Computed values

| Formula | Symmetry | Case | Functional | Result |
|---|---|---|---|---|
| Ni4Cu | I4/m | (110) surface, 3.9 Å film | EAM (force field) | surface energy 2.17 J/m² |
| WCo(11-20) slab | R-3m | 5.4 Å film | EAM (force field) | surface energy 2.53 J/m² |
| La2Ni3MnGe4 | P-4m2 | As substituting for Ge (site 1 of 3), 1 in 16 | DFT-PBEsol | density of states within about 0.4 eV of the Fermi level 0.618 states/eV per atom; spin polarisation near the Fermi level 6.11 %; net spin moment of the cell 10.42 μB; largest spin moment on one atom 2.870 μB |
| disilicon carbide | P2/m | - | MACE-MPA-0 (machine-learned potential) | volume 13.1 Å³ per atom |